Simulation summary

When N on O's site next to interstitial Cu in monoclinic HfO2 in P21/c (charge -1, spin 1/2, on the O site with 4 Hf at a mean 2.20 Å, about C1 symmetry, nucleus: Cu with 3 O at 1.97 to 2.24 Å, 1 N at 2.11 Å and 6 Hf at 2.63 to 2.82 Å, part of the defect and with the most spin) is calculated with DD-PBE0 on HSE06 geometries (remark: not checked against measurements; this charge is never the stable one), the quadrupole coupling eQVzz/h of ⁶³Cu is -11.7 MHz.